Calculated properties

| Formula | Symmetry | Case | Method | Remark | Isotropic ⁶³Cu hyperfine coupling a [MHz] |
|---|---|---|---|---|---|
| zinc-blende GaP | F-43m, #216 | Ga-site Cu, charge 0, spin 1, about C3v symmetry, nucleus: Cu with 4 P at 2.27 to 2.32 Å, part of the defect and with the most spin | DD-PBE0 on HSE06 geometries | transition-metal guests' couplings missed their lab check; sensitive to the k-mesh; much of the isotropic part may be the PAW potential's error; rough, as it's sensitive to the k-mesh; the orbital term is left out, and may be large | -72.4 |
| cubic Y2O3 | Ia-3, #206 | Y-site Cu, charge 0, spin 1, on the Y site with 6 O at a mean 2.28 Å, about S6 symmetry, nucleus: Cu with 6 O at 2.13 Å, part of the defect and with the most spin | DD-PBE0 on HSE06 geometries | transition-metal guests' couplings missed their lab check; much of the isotropic part may be the PAW potential's error; the orbital term is left out, and may be large | -318 |